Task: estimate the revTPSS result for MgGeN2 (space group I-42d).
Answer: hole effective mass (harmonic mean over directions) 0.527 mₑ

Task: estimate the DFT (PBEsol) result for RbMgTeI (space group P3m1).
Answer: hole effective mass (harmonic mean over directions) 0.477 mₑ, G_VRH 8.17 GPa, VRH Young's modulus 21.71 GPa, elastic modulus C11 33.82 GPa and elastic modulus C12 13.23 GPa

Q: What does DFT (PBEsol) give for RbZnBiF6 (space group P312) (remark: doubtful)?
A: The hole effective mass (harmonic mean over directions) is 7.704 mₑ.

Task: estimate the DFT-LDA result for CdAl4As4S (space group R3m).
Answer: hole effective mass (harmonic mean over directions) 0.270 mₑ

Q: What does DFT (PBEsol) give for YAgSe2 (space group P-421m)?
A: The hole effective mass (harmonic mean over directions) is 0.495 mₑ, the G_VRH is 28.51 GPa, the VRH Young's modulus is 73.47 GPa, the elastic modulus C11 is 92.42 GPa and the elastic modulus C12 is 43.04 GPa.

Task: estimate the r2SCAN meta-GGA result for ZnSnCl6 (space group R-3) (remark: doubtful).
Answer: hole effective mass (harmonic mean over directions) 1.119 mₑ

Q: What does GLLB-SC give for Ca4BiTe2Cl (space group I4/mmm)?
A: The hole effective mass (harmonic mean over directions) is 0.664 mₑ.

Task: estimate the DFT-LDA result for CsRbLi4Sb2 (space group Pmm2) (remark: doubtful).
Answer: hole effective mass (harmonic mean over directions) 0.342 mₑ

Q: What does r2SCAN meta-GGA give for Zn2GaBiO6 (space group R3)?
A: The hole effective mass (harmonic mean over directions) is 2.373 mₑ.

Task: estimate the r2SCAN meta-GGA result for YIn2AlN4 (space group Pmm2).
Answer: hole effective mass (harmonic mean over directions) 1.753 mₑ and maximum phonon frequency at Γ (simulation cell) 692.1 cm⁻¹

Q: What does AM05 give for ordered Rb0.5Cs0.5AgAuP (space group C2)?
A: The hole effective mass (harmonic mean over directions) is 0.335 mₑ and the mixing enthalpy with respect to I-4m2 RbCsAu4P2 and I-4m2 RbCsAg4P2 is -5.697 meV atom⁻¹.

Task: estimate the DFT (PBEsol) result for LiBeP (space group P4/nmm) (ε_[001] = -0.75%, uniaxial).
Answer: hole effective mass (harmonic mean over directions) 0.353 mₑ, strain energy per atom 0.323 meV atom⁻¹ and uniaxial stress σ (positive in tension) -0.850 GPa

Task: estimate the r2SCAN meta-GGA result for AgAlSnS4 (space group I-4).
Answer: hole effective mass (harmonic mean over directions) 1.790 mₑ

Q: What does TASK give for Pb5SnS5Se (space group P3m1)?
A: The hole effective mass (harmonic mean over directions) is 0.217 mₑ.

Task: estimate the TM result for NaSrAs (space group F-43m) (remark: doubtful).
Answer: hole effective mass (harmonic mean over directions) 1.201 mₑ

Q: What does r2SCAN meta-GGA give for ordered Mg0.5Zn0.5S0.75Te0.25 (space group P3m1)?
A: The hole effective mass (harmonic mean over directions) is 0.456 mₑ.

Q: What does DFT (PBEsol) give for ordered Hg0.25Mg0.75S (space group R3m)?
A: The hole effective mass (harmonic mean over directions) is 0.418 mₑ, the G_VRH is 17.15 GPa, the VRH Young's modulus is 46.84 GPa, the elastic modulus C11 is 87.73 GPa and the elastic modulus C12 is 47.23 GPa.

Q: What does r2SCAN meta-GGA give for AgAlSSe (space group I212121)?
A: The hole effective mass (harmonic mean over directions) is 1.046 mₑ.

Q: What does r2SCAN meta-GGA give for Ga2Al3As5 (space group R3m)?
A: The hole effective mass (harmonic mean over directions) is 0.213 mₑ.

Task: estimate the DFT (PBEsol) result for ordered Cs2S0.5Se0.5 (space group R-3m) (remark: doubtful).
Answer: hole effective mass (harmonic mean over directions) 1.907 mₑ

Q: What does DFT-LDA give for Cs2K2H3Br (space group Pmmm) (remark: doubtful)?
A: The hole effective mass (harmonic mean over directions) is 1.320 mₑ.

Q: What does DFT (PBEsol) give for ordered AlP0.8As0.2 (space group I-4m2)?
A: The hole effective mass (harmonic mean over directions) is 0.345 mₑ, the G_VRH is 44.43 GPa, the VRH Young's modulus is 113.3 GPa, the elastic modulus C11 is 152.5 GPa and the elastic modulus C12 is 35.80 GPa.

Q: What does WC give for gallium vanadate (space group C2/m) (remark: doubtful)?
A: The hole effective mass (harmonic mean over directions) is 2.558 mₑ.

Task: estimate the r2SCAN meta-GGA result for ordered Mg0.2Zn0.8Se0.2Te0.8 (space group R3m).
Answer: hole effective mass (harmonic mean over directions) 0.290 mₑ

Q: What does mTASK give for ordered Cd0.5Hg0.5S0.25Se0.75 (space group P3m1)?
A: The hole effective mass (harmonic mean over directions) is 0.210 mₑ.

Task: estimate the WC result for CsNa2CuO2 (space group I4/mmm) (remark: doubtful).
Answer: hole effective mass (harmonic mean over directions) 2.660 mₑ

Task: estimate the r²SCAN+D3(BJ)-ATM result for ScGaWO6 (space group P-31c).
Answer: hole effective mass (harmonic mean over directions) 1.091 mₑ

Q: What does r²SCAN+rVV10 give for PbHg3ZnS5 (space group R3m)?
A: The hole effective mass (harmonic mean over directions) is 0.228 mₑ.

Q: What does TASK give for HfSi2GeO8 (space group Immm)?
A: The hole effective mass (harmonic mean over directions) is 1.521 mₑ.

Q: What does rev-vdW-DF2 give for K2Na2HfTe4 (space group C222)?
A: The hole effective mass (harmonic mean over directions) is 0.828 mₑ.

Q: What does rVV10 give for PdSiS4 (space group C2/m)?
A: The hole effective mass (harmonic mean over directions) is 0.890 mₑ, the G_VRH is 27.49 GPa, the VRH Young's modulus is 69.21 GPa and the Poisson's ratio (Hill) is 0.259.

Task: estimate the r2SCAN meta-GGA result for Ge2BiGaTe5 (space group Cm).
Answer: hole effective mass (harmonic mean over directions) 0.276 mₑ